Calculated properties

Crystal & Theory & Remark & Result \\
\hline
Cu(OH2)⁺ + Cl dissociation pathway of isolated CuCl(OH2)⁺ & ωB97M-V//ωB97X-D3(BJ) & not checked against measurements; the double hybrid and the other functionals disagree & dissociation energy at 0 K 1.85 eV \\
HfCl + O⁺ + 2e⁻ channel in the electron ionization of gas-phase HfOCl & PBE0-D3(BJ)//ωB97X-D3(BJ) & not checked against measurements & thermochemical threshold energy at 0 K 21.36 eV \\